DFT results

r2SCAN meta-GGA predicts that orthorhombic Al<sub>27</sub>Fe<sub>7</sub>N<sub>34</sub> (#21) has a magnetisation with spins free to turn of 0.03 T.
r2SCAN meta-GGA gives Mn3Ir9B4 (R3m) a magnetisation with spins free to turn of 0.00 T and a lead of the lowest order, collinear or not, over parallel spins of 119 meV per magnetic atom.
r2SCAN+U predicts that cubic Mn<sub>3</sub>SrO<sub>4</sub> (#215) has a magnetisation with spins free to turn of 0.00 T and a net moment per magnetic atom with spins free to turn of 0.00 μB.
r2SCAN meta-GGA gives trigonal Ti<sub>5</sub>Zr<sub>3</sub>Fe<sub>3</sub>Li<sub>4</sub>Na<sub>9</sub>O<sub>27</sub> (#143) a magnetisation with spins free to turn of 0.00 T and a lead of the lowest order, collinear or not, over parallel spins of 430 meV per magnetic atom.
r2SCAN+U gives trigonal W<sub>2</sub>Fe<sub>3</sub>CsO<sub>11</sub> (#150) a magnetisation with spins free to turn of 0.00 T and a net moment per magnetic atom with spins free to turn of 0.00 μB.
r2SCAN meta-GGA predicts that trigonal CuFeNaAsTe (#156) has a magnetisation with spins free to turn of 0.00 T and a lead of the lowest order, collinear or not, over parallel spins of 321 meV per magnetic atom.
r2SCAN meta-GGA predicts that rhombohedral Fe<sub>3</sub>Ag<sub>4</sub>LiF<sub>14</sub> (#166) has a magnetisation with spins free to turn of 0.00 T and a net moment per magnetic atom with spins free to turn of 0.00 μB.
r2SCAN+U gives Mg2Fe3SbO9 (P63/mcm) a magnetisation with spins free to turn of 0.00 T and a net moment per magnetic atom with spins free to turn of 0.00 μB.